DFT results

Q: What does DD-r²SCAN give for Cr_Si in diamond cubic silicon (N↑ − N↓ equivalent to 2 μB at q = 0 and 3 μB at q = -1) (remark: may be a broken-symmetry spin state; such values missed their lab check)?
A: The relaxation energy in charge state 0, from the equilibrium geometry of charge state -1 is 0.15 eV, the S (q = 0, from the q = -1 geometry) is 9.4, the energy of the effective phonon mode at charge 0, 1D configuration coordinate for the 0/-1 transition is 16 meV, the relaxation energy in charge state -1, from the equilibrium geometry of charge state 0 is 0.14 eV, the S (q = -1, from the q = 0 geometry) is 8.9 and the energy of the effective phonon mode at charge -1, 1D configuration coordinate for the 0/-1 transition is 15 meV.

Task: estimate the r²SCAN result for As on O's site in monoclinic HfO2 (space group P21/c) (on the O site with 3 Hf neighbours at a mean 2.08 Å, net spin 1 μB at charge +2 and 0 μB at charge +1, in a metastable form at charge +1) (remark: it has rearranged away from the named sites; one charge is never the lowest (negative U); such values missed their lab check).
Answer: relaxation energy in charge state +2, from the equilibrium geometry of charge state +1 0.86 eV, S (q = +2, from the q = +1 geometry) 22, energy of the effective phonon mode at charge +2, 1D configuration coordinate for the +2/+1 transition 32 meV, relaxation energy in charge state +1, from the equilibrium geometry of charge state +2 0.89 eV, S (q = +1, from the q = +2 geometry) 22 and energy of the effective phonon mode at charge +1, 1D configuration coordinate for the +2/+1 transition 32 meV

Task: estimate the DD-r²SCAN result for Ca on Ga's site next to a vacancy of N in wurtzite GaN (space group P63mc) (net spin 1 μB at charge +1 and 0 μB at charge 0) (remark: such values missed their lab check).
Answer: relaxation energy in charge state +1, from the equilibrium geometry of charge state 0 0.89 eV, S (q = +1, from the q = 0 geometry) 39, energy of the effective phonon mode at charge +1, 1D configuration coordinate for the +1/0 transition 20 meV, relaxation energy in charge state 0, from the equilibrium geometry of charge state +1 0.98 eV, S (q = 0, from the q = +1 geometry) 38 and energy of the effective phonon mode at charge 0, 1D configuration coordinate for the +1/0 transition 23 meV

Q: What does HSE give for Si_i in beta-silicon nitride (space group P6_3/m) (M_tot = 1 μ_B at q = -3, M_tot = 0 μ_B at q = -4, metastable state at q = -3) (remark: an unsure charge correction; such values missed their lab check)?
A: The relaxation energy in charge state -3, from the equilibrium geometry of charge state -4 is 1.05 eV, the S (q = -3, from the q = -4 geometry) is 20, the energy of the effective phonon mode at charge -3, 1D configuration coordinate for the -3/-4 transition is 45 meV, the relaxation energy in charge state -4, from the equilibrium geometry of charge state -3 is 1.00 eV, the S (q = -4, from the q = -3 geometry) is 18 and the energy of the effective phonon mode at charge -4, 1D configuration coordinate for the -3/-4 transition is 47 meV.